Relaxed structures from a DFT study of a neutral In atom on Ge's site in H-covered Ge(111)

They can include metastable forms and reference structures, such as a clean host or a free molecule. Learned potentials proposed many of the starting structures, and made any amorphous part.

A slab (Ge107H18In), relaxed in r2SCAN+rVV10 with the first 27 atoms held:
126
Lattice="12.0007 0 0 -6.0004 10.3929 0 0 0 32.5" pbc="T T F"
H 0 2.309 6
H 4 2.309 6
H 8.001 2.309 6
H -2 5.774 6
H 2 5.774 6
H 6 5.774 6
H -4 9.238 6
H 0 9.238 6
H 4 9.238 6
Ge 0 2.309 7.54
Ge 4 2.309 7.54
Ge 8.001 2.309 7.54
Ge -2 5.774 7.54
Ge 2 5.774 7.54
Ge 6 5.774 7.54
Ge -4 9.238 7.54
Ge 0 9.238 7.54
Ge 4 9.238 7.54
Ge 2 1.155 8.357
Ge 6 1.155 8.357
Ge 10.001 1.155 8.357
Ge 0 4.619 8.357
Ge 4 4.619 8.357
Ge 8.001 4.619 8.357
Ge -2 8.083 8.357
Ge 2 8.083 8.357
Ge 6 8.083 8.357
Ge 2.003 1.153 10.795
Ge 6.003 1.153 10.794
Ge 10.004 1.153 10.794
Ge 0.003 4.618 10.795
Ge 4.003 4.618 10.795
Ge 8.003 4.618 10.794
Ge -1.997 8.082 10.795
Ge 2.003 8.082 10.795
Ge 6.003 8.082 10.795
Ge -1.996 3.462 11.612
Ge 2.004 3.462 11.613
Ge 6.004 3.462 11.611
Ge -3.996 6.926 11.613
Ge 0.004 6.926 11.613
Ge 4.004 6.927 11.613
Ge -5.997 10.391 11.615
Ge -1.996 10.391 11.613
Ge 2.004 10.391 11.612
Ge -1.993 3.46 14.058
Ge 2.007 3.461 14.061
Ge 6.007 3.46 14.058
Ge -3.992 6.924 14.061
Ge 0.008 6.924 14.061
Ge 4.007 6.925 14.061
Ge -5.994 10.389 14.063
Ge -1.992 10.389 14.061
Ge 2.007 10.389 14.058
Ge 0.006 2.307 14.882
Ge 4.008 2.306 14.88
Ge 8.007 2.306 14.878
Ge -1.992 5.768 14.881
Ge 2.008 5.769 14.883
Ge 6.007 5.769 14.88
Ge -3.992 9.234 14.88
Ge 0.009 9.234 14.881
Ge 4.006 9.234 14.882
Ge 0.01 2.306 17.33
Ge 4.013 2.304 17.327
Ge 8.012 2.303 17.324
Ge -1.985 5.764 17.329
Ge 2.012 5.767 17.332
Ge 6.011 5.766 17.327
Ge -3.986 9.23 17.327
Ge 0.016 9.23 17.329
Ge 4.008 9.231 17.33
Ge 6.011 1.149 18.149
Ge 10.009 1.15 18.15
Ge 2.009 1.15 18.146
Ge 8.011 4.613 18.149
Ge -1.987 8.076 18.148
Ge 6.009 8.078 18.146
Ge 0.013 4.614 18.163
Ge 4.01 4.614 18.158
Ge 2.011 8.074 18.163
Ge 6.018 1.146 20.594
Ge 10.01 1.149 20.595
Ge 2.018 1.151 20.587
Ge 0.022 4.616 20.612
Ge 4.014 4.611 20.605
Ge 8.017 4.608 20.594
Ge -1.967 8.064 20.59
Ge 2.014 8.066 20.612
Ge 6.013 8.07 20.587
Ge -1.985 3.46 21.424
Ge 6.011 3.458 21.427
Ge -3.987 6.927 21.405
Ge -5.992 10.388 21.407
Ge -1.992 10.382 21.405
Ge 2.011 10.382 21.424
Ge 2.011 3.458 21.454
Ge 0.015 6.92 21.469
Ge 4.011 6.922 21.454
Ge -3.975 6.915 23.834
Ge -5.981 10.382 23.837
Ge -1.975 10.378 23.834
Ge 2.042 3.445 23.882
Ge -1.974 3.466 23.862
Ge 6.02 3.453 23.867
Ge 0.037 6.907 23.906
Ge 4.038 6.902 23.882
Ge 2.011 10.37 23.862
Ge 0.023 2.298 24.633
Ge 4.011 2.274 24.628
Ge 8.023 2.297 24.636
Ge -1.994 5.794 24.627
Ge 6.036 5.782 24.628
Ge -3.986 9.23 24.617
Ge -0.014 9.223 24.627
Ge 4.022 9.224 24.633
In 2.015 5.765 25.108
H 0.003 2.271 26.175
H 4.029 2.253 26.169
H 8.024 2.296 26.178
H -2.036 5.773 26.168
H 6.063 5.777 26.169
H -3.986 9.23 26.159
H -0.017 9.27 26.168
H 4.036 9.255 26.175
H 2.053 5.744 26.831

A slab (Ge107H18In), relaxed in r2SCAN+rVV10 with the first 27 atoms held:
126
Lattice="12.0007 0 0 -6.0004 10.3929 0 0 0 32.5" pbc="T T F"
H 0 2.309 6
H 4 2.309 6
H 8.001 2.309 6
H -2 5.774 6
H 2 5.774 6
H 6 5.774 6
H -4 9.238 6
H 0 9.238 6
H 4 9.238 6
Ge 0 2.309 7.54
Ge 4 2.309 7.54
Ge 8.001 2.309 7.54
Ge -2 5.774 7.54
Ge 2 5.774 7.54
Ge 6 5.774 7.54
Ge -4 9.238 7.54
Ge 0 9.238 7.54
Ge 4 9.238 7.54
Ge 2 1.155 8.357
Ge 6 1.155 8.357
Ge 10.001 1.155 8.357
Ge 0 4.619 8.357
Ge 4 4.619 8.357
Ge 8.001 4.619 8.357
Ge -2 8.083 8.357
Ge 2 8.083 8.357
Ge 6 8.083 8.357
Ge 2.003 1.153 10.794
Ge 6.003 1.154 10.795
Ge 10.003 1.154 10.795
Ge 0.003 4.618 10.794
Ge 4.003 4.618 10.795
Ge 8.003 4.618 10.795
Ge -1.998 8.082 10.794
Ge 2.003 8.082 10.795
Ge 6.003 8.082 10.794
Ge -1.997 3.463 11.614
Ge 2.004 3.463 11.613
Ge 6.004 3.463 11.614
Ge -3.997 6.927 11.614
Ge 0.003 6.927 11.613
Ge 4.004 6.927 11.613
Ge -5.997 10.391 11.613
Ge -1.997 10.391 11.613
Ge 2.003 10.392 11.614
Ge -1.993 3.462 14.061
Ge 2.006 3.461 14.059
Ge 6.007 3.462 14.061
Ge -3.994 6.926 14.06
Ge 0.006 6.925 14.061
Ge 4.007 6.925 14.061
Ge -5.993 10.389 14.06
Ge -1.994 10.389 14.061
Ge 2.007 10.39 14.061
Ge 0.006 2.306 14.881
Ge 4.006 2.306 14.881
Ge 8.006 2.307 14.882
Ge -1.996 5.772 14.884
Ge 2.006 5.771 14.881
Ge 6.007 5.772 14.884
Ge -3.994 9.234 14.884
Ge 0.005 9.235 14.881
Ge 4.007 9.235 14.881
Ge 0.013 2.306 17.327
Ge 4.008 2.306 17.327
Ge 8.011 2.305 17.329
Ge -1.988 5.767 17.332
Ge 2.01 5.765 17.327
Ge 6.009 5.767 17.332
Ge -3.99 9.235 17.333
Ge 0.01 9.232 17.328
Ge 4.011 9.232 17.328
Ge 10.011 1.151 18.149
Ge 2.009 8.077 18.149
Ge 2.007 1.153 18.159
Ge 6.007 1.152 18.15
Ge 0.009 4.615 18.157
Ge 4.006 4.615 18.159
Ge 8.008 4.616 18.157
Ge -1.993 8.08 18.157
Ge 6.008 8.08 18.158
Ge 6.013 1.148 20.594
Ge 10.015 1.149 20.593
Ge 2.018 1.187 20.602
Ge 0.049 4.592 20.6
Ge 3.983 4.59 20.602
Ge 8.014 4.607 20.603
Ge -1.982 8.079 20.603
Ge 2.013 8.075 20.593
Ge 6.012 8.078 20.605
Ge 0.016 0.01 21.422
Ge 4.001 0.007 21.422
Ge -1.976 3.462 21.415
Ge 5.995 3.461 21.421
Ge -3.991 6.924 21.422
Ge 0.014 6.91 21.415
Ge 4 6.912 21.422
Ge 2.01 10.388 21.417
Ge 2.007 3.462 21.544
Ge 10.014 3.435 23.848
Ge 0.033 6.935 23.849
Ge 4.043 0.004 23.856
Ge 6.019 3.428 23.855
Ge -3.981 6.919 23.86
Ge 4.013 6.921 23.855
Ge -5.987 10.387 23.855
Ge 2.02 10.383 23.854
In 2.022 3.453 24.194
Ge 8.013 2.317 24.617
Ge -1.975 5.761 24.624
Ge 6.008 5.753 24.629
Ge -3.977 9.244 24.63
Ge 0.001 9.227 24.618
Ge 4.022 9.226 24.625
Ge -0.149 2.221 24.826
Ge 4.157 2.22 24.834
Ge 2.002 5.949 24.826
H 8.018 2.312 26.159
H -1.976 5.761 26.167
H 6.01 5.761 26.172
H -3.983 9.238 26.172
H 0.008 9.225 26.159
H 4.023 9.225 26.166
H -0.514 2.014 26.31
H 4.545 1.997 26.309
H 1.999 6.367 26.31

A slab (Ge107H18In), relaxed in r2SCAN+rVV10 with the first 27 atoms held:
126
Lattice="12.0007 0 0 -6.0004 10.3929 0 0 0 32.5" pbc="T T F"
H 0 2.309 6
H 4 2.309 6
H 8.001 2.309 6
H -2 5.774 6
H 2 5.774 6
H 6 5.774 6
H -4 9.238 6
H 0 9.238 6
H 4 9.238 6
Ge 0 2.309 7.54
Ge 4 2.309 7.54
Ge 8.001 2.309 7.54
Ge -2 5.774 7.54
Ge 2 5.774 7.54
Ge 6 5.774 7.54
Ge -4 9.238 7.54
Ge 0 9.238 7.54
Ge 4 9.238 7.54
Ge 2 1.155 8.357
Ge 6 1.155 8.357
Ge 10.001 1.155 8.357
Ge 0 4.619 8.357
Ge 4 4.619 8.357
Ge 8.001 4.619 8.357
Ge -2 8.083 8.357
Ge 2 8.083 8.357
Ge 6 8.083 8.357
Ge 2.003 1.153 10.796
Ge 6.003 1.154 10.795
Ge 10.003 1.153 10.795
Ge 0.003 4.617 10.796
Ge 4.003 4.618 10.796
Ge 8.003 4.616 10.793
Ge -1.996 8.082 10.793
Ge 2.003 8.082 10.795
Ge 6.001 8.083 10.793
Ge -1.997 3.462 11.616
Ge 2.004 3.462 11.616
Ge 6.003 3.463 11.615
Ge -3.998 6.927 11.601
Ge 0.004 6.926 11.615
Ge 4.003 6.927 11.616
Ge -5.998 10.391 11.615
Ge -1.996 10.391 11.614
Ge 2.003 10.392 11.617
Ge -3.993 6.924 14.04
Ge -1.993 3.461 14.064
Ge 2.006 3.46 14.064
Ge 6.007 3.461 14.063
Ge 0.007 6.924 14.063
Ge 4.006 6.925 14.064
Ge -5.995 10.39 14.063
Ge -1.994 10.388 14.062
Ge 2.006 10.39 14.066
Ge 0.006 2.306 14.89
Ge 4.006 2.306 14.886
Ge 8.006 2.308 14.888
Ge -2.003 5.776 14.874
Ge 2.006 5.77 14.89
Ge 6.013 5.775 14.874
Ge -3.995 9.226 14.874
Ge 0.004 9.234 14.888
Ge 4.006 9.235 14.887
Ge 0.013 2.309 17.339
Ge 4.009 2.305 17.334
Ge 8.011 2.305 17.337
Ge -1.994 5.77 17.317
Ge 2.007 5.763 17.338
Ge 6.02 5.773 17.317
Ge -3.99 9.222 17.317
Ge 0.009 9.232 17.337
Ge 4.007 9.234 17.336
Ge 2.005 1.134 18.153
Ge 6.005 1.152 18.163
Ge 10.01 1.154 18.161
Ge -0.01 4.626 18.158
Ge 4.021 4.626 18.153
Ge 8.008 4.619 18.165
Ge -1.997 8.078 18.165
Ge 2.006 8.076 18.161
Ge 6.003 8.082 18.165
Ge 2.029 1.087 20.576
Ge 6.012 1.148 20.61
Ge 10.02 1.157 20.608
Ge -0.018 4.63 20.586
Ge 4.074 4.628 20.577
Ge 8.018 4.604 20.614
Ge -1.978 8.076 20.615
Ge 2.008 8.066 20.608
Ge 6.009 8.079 20.614
Ge 0.013 0.002 21.435
Ge -1.991 3.48 21.421
Ge 6.017 3.471 21.426
Ge -3.993 6.925 21.426
Ge -0.008 6.914 21.421
Ge 4.006 6.917 21.435
Ge -1.998 10.376 21.426
Ge 2.012 10.386 21.423
In 2.008 3.461 21.616
Ge 0.02 0.008 23.878
Ge 4.014 0.006 23.871
Ge -1.969 3.453 23.865
Ge 6.002 3.451 23.871
Ge -3.986 6.921 23.865
Ge 0.027 6.909 23.865
Ge 4.004 6.909 23.878
Ge 2.016 10.385 23.863
Ge 2.023 3.452 24.192
Ge 8.017 2.31 24.639
Ge -1.985 5.766 24.649
Ge 0.009 9.225 24.639
Ge 4.018 9.229 24.643
Ge 6.015 5.765 24.651
Ge -3.984 9.232 24.651
Ge -0.031 2.282 24.792
Ge 4.064 2.274 24.795
Ge 2.01 5.816 24.792
H 8.02 2.301 26.181
H -1.991 5.77 26.191
H 6.023 5.769 26.194
H -3.983 9.222 26.194
H 0.018 9.227 26.182
H 4.013 9.232 26.185
H -0.272 2.148 26.311
H 4.311 2.13 26.312
H 2.005 6.091 26.311

A slab (Ge107H18In), relaxed in r2SCAN+rVV10 with the first 27 atoms held:
126
Lattice="12.0007 0 0 -6.0004 10.3929 0 0 0 32.5" pbc="T T F"
H 0 2.309 6
H 4 2.309 6
H 8.001 2.309 6
H -2 5.774 6
H 2 5.774 6
H 6 5.774 6
H -4 9.238 6
H 0 9.238 6
H 4 9.238 6
Ge 0 2.309 7.54
Ge 4 2.309 7.54
Ge 8.001 2.309 7.54
Ge -2 5.774 7.54
Ge 2 5.774 7.54
Ge 6 5.774 7.54
Ge -4 9.238 7.54
Ge 0 9.238 7.54
Ge 4 9.238 7.54
Ge 2 1.155 8.357
Ge 6 1.155 8.357
Ge 10.001 1.155 8.357
Ge 0 4.619 8.357
Ge 4 4.619 8.357
Ge 8.001 4.619 8.357
Ge -2 8.083 8.357
Ge 2 8.083 8.357
Ge 6 8.083 8.357
Ge 2.004 1.152 10.795
Ge 6.004 1.153 10.797
Ge 10.004 1.153 10.796
Ge 0.004 4.617 10.797
Ge 4.005 4.617 10.795
Ge 8.003 4.617 10.796
Ge -1.997 8.081 10.796
Ge 2.004 8.082 10.796
Ge 6.003 8.082 10.783
Ge -1.997 3.462 11.616
Ge 2.006 3.461 11.615
Ge 6.004 3.463 11.62
Ge 0.004 6.927 11.616
Ge 4.01 6.93 11.607
Ge 7.997 6.93 11.607
Ge -5.996 10.384 11.607
Ge -1.996 10.39 11.619
Ge 2.005 10.391 11.619
Ge -1.992 3.461 14.064
Ge 2.009 3.459 14.062
Ge 6.009 3.461 14.07
Ge 0.007 6.923 14.063
Ge 4.019 6.93 14.051
Ge 7.996 6.931 14.05
Ge -1.993 10.388 14.069
Ge 2.008 10.389 14.069
Ge 6.008 10.376 14.051
Ge 0.007 2.286 14.864
Ge 4.007 2.306 14.893
Ge 8.009 2.306 14.891
Ge -2.013 5.781 14.861
Ge 2.024 5.779 14.864
Ge 6.006 5.771 14.896
Ge -3.994 9.235 14.896
Ge 0.007 9.232 14.891
Ge 4.007 9.234 14.894
Ge 0.016 2.303 17.3
Ge 4.011 2.303 17.344
Ge 8.014 2.304 17.342
Ge -1.991 5.768 17.296
Ge 2.014 5.763 17.3
Ge 0.011 9.23 17.342
Ge 4.01 9.233 17.349
Ge 6.012 5.761 17.352
Ge -3.983 9.235 17.352
Ge 0.003 4.617 18.068
Ge 6.011 1.149 18.167
Ge 2.004 1.16 18.177
Ge 10.016 1.161 18.169
Ge 3.997 4.613 18.177
Ge 8.021 4.615 18.172
Ge -1.986 8.068 18.172
Ge 2.002 8.067 18.169
Ge 6.01 8.078 18.169
Ge 6.022 1.143 20.616
Ge 10.016 1.149 20.622
Ge 2.041 1.152 20.632
In 0.022 4.608 20.618
Ge 4.023 4.585 20.632
Ge 8.009 4.593 20.627
Ge -1.974 8.089 20.626
Ge 2.013 8.073 20.622
Ge 6.016 8.074 20.617
Ge 0.02 0.002 21.437
Ge 6.011 3.46 21.44
Ge -3.983 6.919 21.434
Ge 4.008 6.911 21.436
Ge -1.991 10.386 21.44
Ge 2.015 10.385 21.445
Ge 2.079 3.418 21.517
Ge 9.925 3.422 21.521
Ge -0.001 7.016 21.521
Ge 2.056 3.433 23.942
Ge 6.02 3.445 23.885
Ge 9.991 3.435 23.943
Ge -3.979 6.917 23.874
Ge 4.016 6.915 23.877
Ge 0.021 6.953 23.943
Ge -5.98 10.386 23.877
Ge -1.973 10.386 23.884
Ge 2.018 10.383 23.89
Ge 0.021 2.297 24.687
Ge 4.043 2.285 24.732
Ge 7.993 2.286 24.729
Ge -1.988 5.767 24.688
Ge 2.022 5.763 24.687
Ge 6.018 5.762 24.661
Ge -3.981 9.229 24.661
Ge 4.022 9.226 24.662
Ge 0.017 9.257 24.729
H 0.016 2.26 26.23
H -2.019 5.785 26.231
H 2.052 5.785 26.23
H 6.02 5.768 26.203
H -3.984 9.225 26.203
H 4.028 9.222 26.205
H 4.134 2.233 26.271
H 7.913 2.243 26.269
H 0.014 9.348 26.269

A slab (Ge107H18In), relaxed in r2SCAN+rVV10 with the first 27 atoms held:
126
Lattice="12.0007 0 0 -6.0004 10.3929 0 0 0 32.5" pbc="T T F"
H 0 2.309 6
H 4 2.309 6
H 8.001 2.309 6
H -2 5.774 6
H 2 5.774 6
H 6 5.774 6
H -4 9.238 6
H 0 9.238 6
H 4 9.238 6
Ge 0 2.309 7.54
Ge 4 2.309 7.54
Ge 8.001 2.309 7.54
Ge -2 5.774 7.54
Ge 2 5.774 7.54
Ge 6 5.774 7.54
Ge -4 9.238 7.54
Ge 0 9.238 7.54
Ge 4 9.238 7.54
Ge 2 1.155 8.357
Ge 6 1.155 8.357
Ge 10.001 1.155 8.357
Ge 0 4.619 8.357
Ge 4 4.619 8.357
Ge 8.001 4.619 8.357
Ge -2 8.083 8.357
Ge 2 8.083 8.357
Ge 6 8.083 8.357
Ge 2.009 1.157 10.778
Ge 6.004 1.153 10.801
Ge 10.006 1.154 10.801
Ge 0.007 4.615 10.778
Ge 4.003 4.61 10.778
Ge 8.005 4.61 10.804
Ge -1.991 8.084 10.804
Ge 2.004 8.079 10.801
Ge 6.003 8.082 10.803
Ge 0.007 0.006 11.63
Ge 3.999 0.005 11.636
Ge -1.99 3.464 11.632
Ge 1.998 3.466 11.552
Ge 5.995 3.462 11.636
Ge -3.997 6.927 11.626
Ge 0.005 6.92 11.632
Ge 3.998 6.919 11.63
Ge 2.004 10.391 11.627
Ge 6.02 3.436 14.092
Ge 9.997 3.444 14.088
In 2.014 3.456 14.095
Ge -3.991 6.923 14.079
Ge 0.016 6.941 14.088
Ge 4.009 6.925 14.083
Ge -5.993 10.387 14.083
Ge -1.966 10.389 14.092
Ge 2.014 10.385 14.079
Ge 8.004 2.308 14.907
Ge -1.991 5.769 14.902
Ge 6.003 5.76 14.903
Ge -3.987 9.243 14.902
Ge 0.003 9.235 14.906
Ge 4.008 9.233 14.91
Ge -0.087 2.268 14.972
Ge 4.077 2.265 14.966
Ge 1.993 5.869 14.972
Ge -0.015 2.282 17.392
Ge 4.05 2.28 17.39
Ge 8.015 2.293 17.361
Ge -1.984 5.764 17.353
Ge 2.016 5.8 17.392
Ge 6.013 5.763 17.355
Ge -3.985 9.232 17.354
Ge 0.021 9.233 17.361
Ge 4.014 9.23 17.363
Ge 6.029 1.138 18.23
Ge 9.993 1.137 18.228
Ge 2.015 1.15 18.182
Ge 0.011 4.612 18.186
Ge 4.012 4.608 18.182
Ge 8.013 4.609 18.18
Ge -1.986 8.077 18.18
Ge 2.012 8.098 18.228
Ge 6.015 8.074 18.18
Ge 2.017 1.143 20.631
Ge 0.015 4.611 20.634
Ge 4.019 4.61 20.631
Ge 8.018 4.607 20.63
Ge -1.982 8.074 20.63
Ge 6.017 8.074 20.631
Ge 6.034 1.135 20.67
Ge 10.003 1.136 20.669
Ge 2.018 8.091 20.668
Ge -1.985 3.455 21.462
Ge 2.017 3.454 21.45
Ge 6.018 3.456 21.461
Ge -3.983 6.919 21.451
Ge 0.015 6.92 21.462
Ge 4.019 6.919 21.46
Ge -5.982 10.381 21.46
Ge -1.984 10.382 21.461
Ge 2.017 10.383 21.525
Ge -1.982 3.455 23.904
Ge 2.02 3.453 23.892
Ge 6.021 3.455 23.903
Ge -3.98 6.918 23.893
Ge 0.017 6.919 23.904
Ge 4.022 6.917 23.902
Ge -5.979 10.38 23.902
Ge -1.981 10.38 23.902
Ge 2.02 10.382 23.96
Ge 0.022 2.299 24.681
Ge 4.019 2.299 24.681
Ge 8.021 2.309 24.707
Ge -1.982 5.764 24.686
Ge 2.021 5.761 24.681
Ge 6.023 5.764 24.686
Ge -3.98 9.224 24.686
Ge 0.011 9.222 24.707
Ge 4.031 9.221 24.706
H 0.029 2.299 26.223
H 4.017 2.3 26.223
H 8.022 2.344 26.249
H -1.987 5.767 26.228
H 2.023 5.754 26.223
H 6.032 5.768 26.228
H -3.977 9.215 26.228
H -0.018 9.203 26.249
H 4.065 9.201 26.248

A slab (Ge107H17In), relaxed in r2SCAN+rVV10 with the first 27 atoms held:
125
Lattice="12.0007 0 0 -6.0004 10.3929 0 0 0 32.5" pbc="T T F"
H 0 2.309 6
H 4 2.309 6
H 8.001 2.309 6
H -2 5.774 6
H 2 5.774 6
H 6 5.774 6
H -4 9.238 6
H 0 9.238 6
H 4 9.238 6
Ge 0 2.309 7.54
Ge 4 2.309 7.54
Ge 8.001 2.309 7.54
Ge -2 5.774 7.54
Ge 2 5.774 7.54
Ge 6 5.774 7.54
Ge -4 9.238 7.54
Ge 0 9.238 7.54
Ge 4 9.238 7.54
Ge 2 1.155 8.357
Ge 6 1.155 8.357
Ge 10.001 1.155 8.357
Ge 0 4.619 8.357
Ge 4 4.619 8.357
Ge 8.001 4.619 8.357
Ge -2 8.083 8.357
Ge 2 8.083 8.357
Ge 6 8.083 8.357
Ge 2.003 1.153 10.796
Ge 6.004 1.153 10.794
Ge 10.003 1.153 10.794
Ge 0.003 4.618 10.795
Ge 4.003 4.618 10.795
Ge 8.003 4.617 10.794
Ge -1.997 8.082 10.796
Ge 2.003 8.081 10.795
Ge 6.003 8.082 10.796
Ge -1.996 3.462 11.61
Ge 2.005 3.462 11.613
Ge 6.005 3.462 11.61
Ge -3.996 6.924 11.612
Ge 0.005 6.926 11.613
Ge 4.004 6.926 11.613
Ge -5.998 10.391 11.612
Ge -1.994 10.391 11.612
Ge 2.004 10.39 11.61
Ge -1.993 3.46 14.057
Ge 2.007 3.461 14.062
Ge 6.008 3.46 14.057
Ge -3.993 6.921 14.06
Ge 0.008 6.924 14.062
Ge 4.007 6.924 14.062
Ge -5.996 10.391 14.06
Ge -1.99 10.39 14.06
Ge 2.007 10.389 14.057
Ge 0.007 2.307 14.879
Ge 4.01 2.307 14.879
Ge 8.009 2.305 14.875
Ge -1.989 5.766 14.879
Ge 2.009 5.769 14.883
Ge 6.007 5.766 14.879
Ge -3.991 9.233 14.864
Ge 0.012 9.233 14.879
Ge 4.006 9.233 14.879
Ge 0.01 2.307 17.328
Ge 4.014 2.307 17.329
Ge 8.012 2.303 17.324
Ge -1.985 5.763 17.328
Ge 2.012 5.767 17.334
Ge 6.009 5.763 17.329
Ge -3.988 9.231 17.306
Ge 0.016 9.231 17.328
Ge 4.008 9.231 17.328
Ge 2.014 1.144 18.125
Ge 6.015 1.147 18.143
Ge 10.013 1.148 18.143
Ge 8.014 4.61 18.143
Ge -1.989 8.077 18.126
Ge 6.017 8.077 18.125
Ge 0.017 4.613 18.161
Ge 4.01 4.613 18.162
Ge 2.014 8.072 18.161
Ge 2.017 1.137 20.566
Ge 6.018 1.145 20.591
Ge 10.016 1.145 20.591
Ge 0.021 4.612 20.617
Ge 4.012 4.612 20.618
Ge 8.017 4.608 20.591
Ge -1.993 8.079 20.567
Ge 2.016 8.068 20.617
Ge 6.024 8.078 20.566
Ge 2.018 3.429 21.427
Ge -1.983 3.453 21.412
Ge 6.02 3.453 21.411
Ge -3.983 6.92 21.396
Ge -0.004 6.931 21.427
Ge 4.04 6.931 21.426
Ge -5.98 10.381 21.395
Ge -1.984 10.382 21.396
Ge 2.018 10.383 21.412
Ge -3.982 6.92 23.834
Ge -5.98 10.38 23.833
Ge -1.983 10.381 23.834
Ge 2.02 3.296 23.881
Ge -1.978 3.454 23.853
Ge 6.019 3.453 23.851
Ge -0.118 6.997 23.881
Ge 4.154 6.994 23.88
Ge 2.02 10.379 23.853
In 2.018 5.762 24.388
Ge -0.005 2.252 24.641
Ge 4.049 2.253 24.64
Ge 8.022 2.297 24.632
Ge -2.033 5.762 24.64
Ge 6.072 5.76 24.639
Ge -3.98 9.226 24.622
Ge -0.006 9.272 24.64
Ge 4.047 9.27 24.641
H -0.01 2.234 26.183
H 4.058 2.236 26.182
H 8.024 2.296 26.175
H -2.046 5.762 26.182
H 6.091 5.76 26.181
H -3.977 9.225 26.165
H -0.014 9.283 26.182
H 4.06 9.282 26.182
